Ti3Co2PtGe3 (R32) by PBEsol → bulk modulus 181 GPa
Mg3BN3 (P6_3/m, No. 176) by MACE-MPA-0 (machine-learned potential) → bulk modulus 119 GPa
GaB3N4 (P-43m) by PET-OMAD-S (machine-learned potential) → bulk modulus 307 GPa
Mg6ZrO8 (Fm-3m) by PET-OMAD-S+D3(BJ) (machine-learned potential) → bulk modulus 136 GPa
BaZn2O3 (Immm) by MACE-MPA-0 (machine-learned potential) → bulk modulus 105 GPa
LiPtGa2 (Fm-3m) by PBEsol → bulk modulus 119 GPa
V4C (I4_1/amd, No. 141) by PET-OMat-S (machine-learned potential) → bulk modulus 218 GPa
Ba4SrN2S2 (C2/m, No. 12) by PBEsol → bulk modulus 39 GPa
Ta2Pb (Cmcm, No. 63) by HSE06 → bulk modulus 170 GPa
CdSn4Te5 (I4) by SevenNet-l3i5 (machine-learned potential) → bulk modulus 35 GPa
BaY2Se3 (P-3m1, No. 164) by PBEsol → bulk modulus 68 GPa
CuAl4 (R-3m, No. 166) by SevenNet-l3i5 (machine-learned potential) → bulk modulus 91 GPa
Ag4In3SnSb4 (Pm, No. 6) by PBEsol → bulk modulus 70 GPa
Mo4CuAl3 (P3m1, No. 156) by EAM (force field) → bulk modulus 94 GPa
ordered InTe0.5S0.5 (R3m, No. 160) by PET-MAD-S 1.6 (machine-learned potential) → bulk modulus 43 GPa
PRhF6 (R-3, No. 148) by PBEsol → bulk modulus 22 GPa
Cs5F4I (C2/m, No. 12) by PBEsol → bulk modulus 13 GPa
Cu3CdZn2Te6 (P3m1) by MACE-MPA-0 (machine-learned potential) → bulk modulus 43 GPa
YAuZn2Ga (I-4m2) by r²SCAN → bulk modulus 96 GPa
WTi2C2Si (P6_3/mmc, No. 194) by PBEsol → bulk modulus 222 GPa
Ga2In4N3As3 (Pmm2, No. 25) by PET-OMAD-S (machine-learned potential) → bulk modulus 88 GPa
In3PSb2 (Pmm2, No. 25) by PBEsol → bulk modulus 49 GPa
Ca2ZnPAs (Cmc2_1, No. 36) by MACE-MPA-0 (machine-learned potential) → bulk modulus 52 GPa
ordered Hf0.75Zr0.25Cl2 (R3m, No. 160) by PET-OMat-S+D3(BJ) (machine-learned potential) → bulk modulus 35 GPa